With transition-state theory on rev-vdW-DF2//r2SCAN+rVV10, we obtain for the reaction BuSH → C4H9* + S* + H* (in which further bonds part too; BuSH = butanethiol) on clean W(110) (10 Pa gas pressure, 1.13 nm² cell) (remark: this method missed its lab check on sticking probabilities; a lower path may exist; other bonds change too; with estimated vibrations) a log10(net TOF / s⁻¹) at 150 °C, without competing reactions of 3.0, a log10(net TOF / s⁻¹) at 250 °C, without competing reactions of 4.3, a log10(net TOF / s⁻¹) at 350 °C, without competing reactions of 4.3 and a log10(net TOF / s⁻¹) at 450 °C, without competing reactions of 4.3.
Calculations on a Si atom (bonded to 1 H at 1.46 Å, 1 O at 1.64 Å, 1 Si at 2.34 Å and 1 Ge at 2.36 Å; 0.7 Å into the Si0.5Ge0.5 from the interface) in a stack of SiO2/Si0.5Ge0.5(001) strained to Si with DFT-HSE06 (remark: one small model of the interface; the alloy is an ordered stand-in) yield a q_IAO(Si) in the ground state of 0.71 e.